crystal & space group & theory & result & measured \\
\hline
NiCo2SnO6 & R3 & r2SCAN+U+rVV10 & mass density 6.71 g/cm^3; energy relative to competing phases 98 meV/atom & - \\
ScTiSbO6 & P21/c & r2SCAN+rVV10 & mass density 5.16 g/cm^3; energy relative to competing phases -4 meV/atom; E_coh 6.10 eV/atom & - \\
MoO2Cl & Cm & r2SCAN+rVV10 & mass density 4.08 g/cm^3; energy relative to competing phases 156 meV/atom; E_coh 4.94 eV/atom; electronic density of states at the Fermi level N(E_F) 0.29 per eV per atom & - \\
Ni3VO5 & P-1 & r2SCAN+U & mass density 5.69 g/cm^3; energy relative to competing phases 20 meV/atom & - \\
InTaO2 & P21/c & r2SCAN & mass density 8.20 g/cm^3; energy relative to competing phases 78 meV/atom; E_coh 6.10 eV/atom; electronic density of states at the Fermi level N(E_F) 0.15 per eV per atom & - \\
Na2TeI6 & Fddd & r2SCAN+rVV10 & mass density 4.41 g/cm^3; energy relative to competing phases 10 meV/atom; E_coh 2.22 eV/atom & - \\
MgC2 & P42/mnm & r2SCAN+rVV10 & mass density 2.12 g/cm^3; energy relative to competing phases 313 meV/atom; E_coh 5.43 eV/atom & density 2.07 g/cm³ (tetragonal) \\
LuIrO4 & P2/c & r2SCAN & mass density 9.83 g/cm^3; energy relative to competing phases 77 meV/atom; E_coh 5.83 eV/atom; electronic density of states at the Fermi level N(E_F) 0.19 per eV per atom & - \\
Ba2NiAlN3 & Pmc21 & r2SCAN & mass density 5.35 g/cm^3; energy relative to competing phases 105 meV/atom; E_coh 4.63 eV/atom & - \\
Ba2SiSb6 & R-3m & r2SCAN & mass density 6.15 g/cm^3; energy relative to competing phases 284 meV/atom; E_coh 3.00 eV/atom; electronic density of states at the Fermi level N(E_F) 0.54 per eV per atom & - \\
Mn3AlB & Pm-3m & r2SCAN & mass density 5.16 g/cm^3; energy relative to competing phases 154 meV/atom; E_coh 4.07 eV/atom; electronic density of states at the Fermi level N(E_F) 0.44 per eV per atom & - \\
SnIr2O6 & Pbcn & r2SCAN+rVV10 & mass density 10.09 g/cm^3; energy relative to competing phases 118 meV/atom; E_coh 5.16 eV/atom & - \\